DFT results

Crystal & Space group & System & Theory & Remark & Energy of substitution [eV] \\
\hline
GeO5Sr3 & I4/mcm & Ga_{Ge}, 1 of 4 replaced & GGA-PBEsol & - & 1.4 \\
YPt2Si & Pnma & Ge substituting for Si, 1 in 8 & PET-OMat-S (machine-learned potential) & - & 0.6 \\
AlB2-type manganese diboride & - & As_{Mn}, 1 of 8 replaced & SevenNet-0 (machine-learned potential) & not the ground state & 3.3 \\
Co4Ga3Mg & R-3m & In_{Ga} (8-fold site), 1 of 12 replaced & MS-B86bl & doubtful: it includes the strain energy of another functional's geometry & 1.4 \\